With r²SCAN+rVV10 with PBEsol's Born charges and ε∞, we obtain for perovskite SrHfO3 with 2 interstitial H and 1 Sr vacancy in 8 formula units (lowest arrangement found, stress-free, space group Pm, pseudocubic axes a ≤ b ≤ c, single domain at 0 K and fixed strain) (remark: this method missed its lab check) a smallest principal component of the static permittivity tensor of 24.1, a median eigenvalue of the static permittivity tensor εs of 25.2 and a largest eigenvalue of the static dielectric tensor of 28.1.

Calculations on Ga-substituted rutile TiO₂ (8-f.u. supercell, 2 Ga_Ti, 1 oxygen vacancy) (lowest-energy configuration found, relaxed to zero stress, space group P1, ideal rutile axes with a ≤ b, single domain at 0 K and constant strain) with GGA-PBEsol (remark: the same calculation in r2SCAN+rVV10 missed its lab check; functionals disagree on whether it's polar; the cell is polar, so this may be a frozen ferroelectric's response; undoped rutile TiO2 comes out much too soft) yield a smallest principal component of the static permittivity tensor of 55.9, a median eigenvalue of the static permittivity tensor εs of 93.5 and a largest eigenvalue of the static dielectric tensor of 133.

With LDA, we obtain for perovskite-type SrTiO₃ in which zirconium replaces 1 of the titanium atoms in 4 formula units (single-domain (001) thin film, +2% in-plane biaxial strain, P1 structure, pseudocubic notation with a ≤ b, 0 K, strain held fixed) (remark: the same calculation in r2SCAN+rVV10 missed its lab check; for one orientation of the dopants; the cell is polar, so this may be a frozen ferroelectric's response; omits the quantum motion that keeps real SrTiO3 non-polar) a smallest principal component of the static permittivity tensor of 52.8, a median eigenvalue of the static permittivity tensor εs of 64.1 and a largest eigenvalue of the static dielectric tensor of 85.8.

With r²SCAN+rVV10 with PBEsol's Born charges and ε∞, we obtain for perovskite-phase CaTiO₃ (orthorhombic Pnma, pseudocubic axes a ≤ b ≤ c, single domain at 0 K, cell clamped at its zero-stress geometry) (remark: this method missed its lab check; a very soft mode makes the permittivity uncertain along one axis; functionals disagree over twofold along one direction; the soft mode is very sensitive to the pseudopotentials; r2SCAN+rVV10 overestimates undoped CaTiO3's permittivity) a smallest principal component of the static permittivity tensor of 287, a median eigenvalue of the static permittivity tensor εs of 481 and a largest eigenvalue of the static dielectric tensor of 710.

With GGA-PBEsol, we obtain for rutile TiO2 with 2 Y for Ti and 1 Mo for Ti in 8 formula units (lowest arrangement found, stress-free, space group Imm2, the ideal rutile cell's axes a ≤ b, single domain at 0 K and fixed strain) (remark: the same calculation in r2SCAN+rVV10 missed its lab check; the cell is polar, so this may be a frozen ferroelectric's response; undoped rutile TiO2 comes out much too soft) a smallest principal component of the static permittivity tensor of 17.6, a median eigenvalue of the static permittivity tensor εs of 35.9 and a largest eigenvalue of the static dielectric tensor of 74.7.

With LDA, we obtain for Zr-substituted anatase TiO₂ (1 Zr on Ti sites per 8 formula units) ((101) film at -2% biaxial strain, space group Cm, the ideal anatase cell's axes, single domain at 0 K and fixed strain) (remark: the same calculation in r2SCAN+rVV10 missed its lab check) a smallest principal component of the static permittivity tensor of 22.1, a median eigenvalue of the static permittivity tensor εs of 39.6 and a largest eigenvalue of the static dielectric tensor of 62.9.

Calculations on perovskite-type SrTiO₃ in which barium replaces 1 of the strontium atoms in 4 formula units ((110) film at +2% biaxial strain, space group Pm, pseudocubic axes a ≤ b, single domain at 0 K and fixed strain) with GGA-PBEsol (remark: the same calculation in r2SCAN+rVV10 missed its lab check; for one orientation of the dopants; the cell is polar, so this may be a frozen ferroelectric's response; omits the quantum motion that keeps real SrTiO3 non-polar) yield a smallest principal component of the static permittivity tensor of 41.2, a median eigenvalue of the static permittivity tensor εs of 99.2 and a largest eigenvalue of the static dielectric tensor of 123.

Calculations on Al-substituted rutile TiO₂ (8-f.u. supercell, 2 Al_Ti, 1 oxygen vacancy) (most stable candidate in the search, +1% biaxially strained (110) layer with Cm symmetry, rutile prototype axes with b ≥ a, monodomain at 0 K with no strain relaxation) with LDA (remark: the same calculation in r2SCAN+rVV10 missed its lab check; the cell is polar, so this may be a frozen ferroelectric's response; undoped rutile TiO2 comes out much too soft) yield a smallest principal component of the static permittivity tensor of 35.1, a median eigenvalue of the static permittivity tensor εs of 40.3 and a largest eigenvalue of the static dielectric tensor of 117.

Calculations on RP-phase Ca₃Ti₂O₇ ((001) film at -2% biaxial strain, space group Cmc21, the ideal Ruddlesden-Popper cell's axes a ≤ b, single domain at 0 K and fixed strain) with LDA (remark: the same calculation in r2SCAN+rVV10 missed its lab check; the cell is polar, so this may be a frozen ferroelectric's response) yield a smallest principal component of the static permittivity tensor of 27.9, a median eigenvalue of the static permittivity tensor εs of 64.9 and a largest eigenvalue of the static dielectric tensor of 66.8.

Calculations on anatase TiO2 with 2 Zn for Ti and 2 O vacancies in 8 formula units (lowest arrangement found, stress-free, space group P21, the ideal anatase cell's axes a ≤ b, single domain at 0 K and fixed strain) with LDA (remark: the same calculation in r2SCAN+rVV10 missed its lab check; the anatase cell is probably only metastable; the anatase cell is partly reconstructed) yield a smallest principal component of the static permittivity tensor of 15.8, a median eigenvalue of the static permittivity tensor εs of 25.3 and a largest eigenvalue of the static dielectric tensor of 33.4.

With GGA-PBEsol, we obtain for Al-substituted rutile TiO₂ (16-f.u. supercell, 2 Al_Ti, 1 oxygen vacancy) (one special quasirandom structure, stress-free, Cm, axes referred to ideal rutile with a ≤ b, single-domain state at 0 K, strain held fixed) (remark: the same calculation in r2SCAN+rVV10 missed its lab check; the cell is polar, so this may be a frozen ferroelectric's response; undoped rutile TiO2 comes out much too soft) a smallest principal component of the static permittivity tensor of 72.4, a median eigenvalue of the static permittivity tensor εs of 191 and a largest eigenvalue of the static dielectric tensor of 252.

With LDA, we obtain for RP-phase Sr₅Ti₄O₁₃ ((001) film at 0% biaxial strain, space group Ccce, the ideal Ruddlesden-Popper cell's axes a ≤ b, single domain at 0 K and fixed strain) (remark: the same calculation in r2SCAN+rVV10 missed its lab check; functionals disagree on whether it's polar) a smallest principal component of the static permittivity tensor of 44.3, a median eigenvalue of the static permittivity tensor εs of 269 and a largest eigenvalue of the static dielectric tensor of 306.

With LDA, we obtain for beryllium-doped TiO₂ in the rutile phase (1 Be replacing Ti, 1 Be interstitial, 8-f.u. cell) (lowest-energy configuration found, relaxed to zero stress, space group P1, ideal rutile axes with a ≤ b, single domain at 0 K and constant strain) (remark: the same calculation in r2SCAN+rVV10 missed its lab check; the rutile cell is partly reconstructed; a very soft mode makes the permittivity uncertain along one axis; the cell is polar, so this may be a frozen ferroelectric's response; undoped rutile TiO2 comes out much too soft) a smallest principal component of the static permittivity tensor of 61.2, a median eigenvalue of the static permittivity tensor εs of 74.8 and a largest eigenvalue of the static dielectric tensor of 351.

With GGA-PBEsol, we obtain for Al-substituted rutile TiO₂ (8-f.u. supercell, 2 Al_Ti, 1 oxygen vacancy) (lowest arrangement found, (110) film strained 50% of the way to the lattice of IrO2, space group Cm, the ideal rutile cell's axes a ≤ b, single domain at 0 K and fixed strain) (remark: the same calculation in r2SCAN+rVV10 missed its lab check; the cell is polar, so this may be a frozen ferroelectric's response; undoped rutile TiO2 comes out much too soft) a smallest principal component of the static permittivity tensor of 28.5, a median eigenvalue of the static permittivity tensor εs of 33.4 and a largest eigenvalue of the static dielectric tensor of 86.2.

Calculations on a (001) superlattice of rutile TiO2 and GeO2 (3 and 1 cation planes in turn, stress-free, space group Amm2, the ideal rutile cell's axes a ≤ b, single domain at 0 K and fixed strain) with r²SCAN+rVV10 with PBEsol's Born charges and ε∞ (remark: this method missed its lab check; the cell is polar, so this may be a frozen ferroelectric's response; undoped rutile TiO2 comes out much too soft) yield a smallest principal component of the static permittivity tensor of 51.8, a median eigenvalue of the static permittivity tensor εs of 78.8 and a largest eigenvalue of the static dielectric tensor of 107.

Calculations on rutile-structured TiO₂ with Ti-site co-substitution of 1 Ga and 1 Ta per 16-f.u. supercell (lowest arrangement found, stress-free, space group Fmmm, the ideal rutile cell's axes a ≤ b, single domain at 0 K and fixed strain) with LDA (remark: the same calculation in r2SCAN+rVV10 missed its lab check; functionals disagree over twofold along one direction; undoped rutile TiO2 comes out much too soft) yield a smallest principal component of the static permittivity tensor of 177, a median eigenvalue of the static permittivity tensor εs of 206 and a largest eigenvalue of the static dielectric tensor of 253.